Calculated properties

Ge2LaPd, slab model of the (001) surface, about 9 Å thick, with Lu for the outermost La by r2SCAN meta-GGA -> vacuum work function 4.4 eV